DFT results

tetragonal CrTaO4 (chromium(III) tantalate) (I41md, #109) by r2SCAN+U → maximum spin polarization of the current over all directions 0.0 %, largest altermagnetic splitting between spin-up and spin-down bands 0.00 eV, average altermagnetic spin splitting 0.000 eV, energy of the lowest non-altermagnetic order relative to the lowest altermagnetic order -9.2 meV per magnetic atom
tetragonal CsCu2F6 (I41/amd, #141) by r²SCAN → maximum spin polarization of the current over all directions 96 %, largest altermagnetic splitting between spin-up and spin-down bands 0.58 eV, average altermagnetic spin splitting 0.188 eV, energy of the lowest non-altermagnetic order relative to the lowest altermagnetic order 10.2 meV per magnetic atom
tetragonal AlV2O4 (I41/amd, #141) by r2SCAN+U → maximum spin polarization of the current over all directions 88 %, largest altermagnetic splitting between spin-up and spin-down bands 0.98 eV, average altermagnetic spin splitting 0.096 eV
tetragonal YFe4Ge2 (P42/mnm, #136) by r²SCAN → maximum spin polarization of the current over all directions 0.0 %, largest altermagnetic splitting between spin-up and spin-down bands 0.00 eV, average altermagnetic spin splitting 0.000 eV, energy of the lowest non-altermagnetic order relative to the lowest altermagnetic order -52.8 meV per magnetic atom
orthorhombic CsCoCrF6 (Imma, #74) by r2SCAN+U → maximum spin polarization of the current over all directions 0.0 %, largest altermagnetic splitting between spin-up and spin-down bands 0.00 eV, average altermagnetic spin splitting 0.000 eV, energy of the lowest non-altermagnetic order relative to the lowest altermagnetic order 0.0 meV per magnetic atom
monoclinic LiFeSiO4 (Pc, #7) by r2SCAN+U → maximum spin polarization of the current over all directions 0.0 %, largest altermagnetic splitting between spin-up and spin-down bands 0.00 eV, average altermagnetic spin splitting 0.000 eV, energy of the lowest non-altermagnetic order relative to the lowest altermagnetic order -0.8 meV per magnetic atom
orthorhombic Li4CrO4 (Cmcm, #63) by r²SCAN → maximum spin polarization of the current over all directions 0.0 %, largest altermagnetic splitting between spin-up and spin-down bands 0.00 eV, average altermagnetic spin splitting 0.000 eV
tetragonal Pr2Mo2O7 (I41/a, #88) by r2SCAN+U → maximum spin polarization of the current over all directions 0.0 %, largest altermagnetic splitting between spin-up and spin-down bands 0.00 eV, average altermagnetic spin splitting 0.000 eV, energy of the lowest non-altermagnetic order relative to the lowest altermagnetic order -42.1 meV per magnetic atom
orthorhombic Cu2(PO4)(OH) (dicopper hydroxide phosphate) (Pnnm, #58) by r²SCAN → maximum spin polarization of the current over all directions 0.0 %, largest altermagnetic splitting between spin-up and spin-down bands 0.00 eV, average altermagnetic spin splitting 0.000 eV, energy of the lowest non-altermagnetic order relative to the lowest altermagnetic order -2.9 meV per magnetic atom
KCrF3 (I4/mcm) by r²SCAN → maximum spin polarization of the current over all directions 0.0 %, largest altermagnetic splitting between spin-up and spin-down bands 0.00 eV, average altermagnetic spin splitting 0.000 eV, energy of the lowest non-altermagnetic order relative to the lowest altermagnetic order -54.3 meV per magnetic atom
tetragonal Fe2O(AsO4) (I41/amd, #141) by r²SCAN → maximum spin polarization of the current over all directions 85 %, largest altermagnetic splitting between spin-up and spin-down bands 0.67 eV, average altermagnetic spin splitting 0.180 eV
monoclinic CuCrO(AsO4) (C2/c, #15) by r2SCAN+U → maximum spin polarization of the current over all directions 0.0 %, largest altermagnetic splitting between spin-up and spin-down bands 0.00 eV, average altermagnetic spin splitting 0.000 eV, energy of the lowest non-altermagnetic order relative to the lowest altermagnetic order -4.0 meV per magnetic atom
double perovskite LiLa2OsO6 by r²SCAN → maximum spin polarization of the current over all directions 0.0 %, largest altermagnetic splitting between spin-up and spin-down bands 0.00 eV, average altermagnetic spin splitting 0.000 eV, energy of the lowest non-altermagnetic order relative to the lowest altermagnetic order -2.2 meV per magnetic atom
tetragonal Co2TeO6 (P42/mnm, #136) by r2SCAN+rVV10 → maximum spin polarization of the current over all directions 0.0 %, largest altermagnetic splitting between spin-up and spin-down bands 0.00 eV, average altermagnetic spin splitting 0.000 eV
monoclinic Ca2RuTcO6 (P21/c, #14) by r²SCAN → maximum spin polarization of the current over all directions 0.0 %, largest altermagnetic splitting between spin-up and spin-down bands 0.00 eV, average altermagnetic spin splitting 0.000 eV, energy of the lowest non-altermagnetic order relative to the lowest altermagnetic order -19.4 meV per magnetic atom
corundum-type V2O3 (R-3c) by r²SCAN → maximum spin polarization of the current over all directions 0.0 %, largest altermagnetic splitting between spin-up and spin-down bands 0.00 eV, average altermagnetic spin splitting 0.000 eV, energy of the lowest non-altermagnetic order relative to the lowest altermagnetic order -38.4 meV per magnetic atom
tetragonal FeTaO4 (iron orthotantalate) (P-421m, #113) by r2SCAN+rVV10 → maximum spin polarization of the current over all directions 0.0 %, largest altermagnetic splitting between spin-up and spin-down bands 0.00 eV, average altermagnetic spin splitting 0.000 eV, energy of the lowest non-altermagnetic order relative to the lowest altermagnetic order -2.1 meV per magnetic atom
monoclinic CoSbO4 (P2/c, #13) by r2SCAN+U → maximum spin polarization of the current over all directions 0.0 %, largest altermagnetic splitting between spin-up and spin-down bands 0.00 eV, average altermagnetic spin splitting 0.000 eV
Co3O4 (Fd-3m) by r2SCAN+U → maximum spin polarization of the current over all directions 0.0 %, largest altermagnetic splitting between spin-up and spin-down bands 0.00 eV, average altermagnetic spin splitting 0.000 eV
tetragonal MnCrMoO6 (P42nm, #102) by r2SCAN+U → maximum spin polarization of the current over all directions 0.0 %, largest altermagnetic splitting between spin-up and spin-down bands 0.00 eV, average altermagnetic spin splitting 0.000 eV, energy of the lowest non-altermagnetic order relative to the lowest altermagnetic order -30.0 meV per magnetic atom
tetragonal ScCo2Sn3 (P-4m2, #115) by r²SCAN → maximum spin polarization of the current over all directions 0.0 %, largest altermagnetic splitting between spin-up and spin-down bands 0.00 eV, average altermagnetic spin splitting 0.000 eV
orthorhombic Co4InAs3 (Imm2, #44) by r²SCAN → maximum spin polarization of the current over all directions 0.0 %, largest altermagnetic splitting between spin-up and spin-down bands 0.00 eV, average altermagnetic spin splitting 0.000 eV, energy of the lowest non-altermagnetic order relative to the lowest altermagnetic order -18.4 meV per magnetic atom
double perovskite Ca2CoWO6 by r2SCAN+U → maximum spin polarization of the current over all directions 0.0 %, largest altermagnetic splitting between spin-up and spin-down bands 0.00 eV, average altermagnetic spin splitting 0.000 eV, energy of the lowest non-altermagnetic order relative to the lowest altermagnetic order -6.9 meV per magnetic atom
tetragonal CaMn2Sb2 (I41md, #109) by r²SCAN → maximum spin polarization of the current over all directions 0.0 %, largest altermagnetic splitting between spin-up and spin-down bands 0.00 eV, average altermagnetic spin splitting 0.000 eV, energy of the lowest non-altermagnetic order relative to the lowest altermagnetic order -2.2 meV per magnetic atom
hexagonal CsCoCl3 (cesium trichlorocobaltate(II)) (P63/mmc, #194) by r²SCAN → maximum spin polarization of the current over all directions 0.0 %, largest altermagnetic splitting between spin-up and spin-down bands 0.00 eV, average altermagnetic spin splitting 0.000 eV
Sr2YReO6 double perovskite by r²SCAN → maximum spin polarization of the current over all directions 0.0 %, largest altermagnetic splitting between spin-up and spin-down bands 0.00 eV, average altermagnetic spin splitting 0.000 eV, energy of the lowest non-altermagnetic order relative to the lowest altermagnetic order -40.3 meV per magnetic atom